First-principles data

WTi2S4Se2 in #8; rev-vdW-DF2; formation energy: -1.09 eV atom⁻¹
VTa2HfO8 in #21, external pressure of 3 GPa; r2SCAN; distance from O to its farthest first-shell neighbor: 2.174 angstrom; relative change in volume ΔV/V_0: -1.822 %
Li2ZnBr2I2 in P1; r2SCAN; cell volume per atom: 31.2 Å³ per atom
Al4Ga2P3As3 in #6; LDA; effective mass of electrons: 0.34 m0
C30H20 in P-1, at 2 GPa; r2SCAN+D4 (remark: doubtful: the cell isn't fully relaxed); effective mass of electrons: 2.53 m0
In3BN2As2 in #25; LDA; electronic DOS in a window of about ±0.2 eV centered on the Fermi energy: 0.418 states/eV per atom
Pt2TiSSe5 in #156; SCAN+rVV10 (remark: doubtful: it includes the strain energy of another functional's geometry); formation energy: -0.76 eV atom⁻¹
Rh3Pt12Co in #123; MACE-MPA-0 (machine-learned potential); bulk modulus K: 249 GPa
TiZnCu2S4 in #31; r2SCAN; effective mass of electrons: 1.67 m0
LuBiH2O2S2 in Pm, on the lattice of YLuH2O2S2; PBEsol; effective mass of electrons: 0.41 m0
GaMnNbC in #187; PBEsol; cell volume per atom: 12.4 Å³ per atom
Zn3Cd4MgTe8 in #156; PET-MAD-S 1.6 (machine-learned potential); cell volume per atom: 32.4 Å³ per atom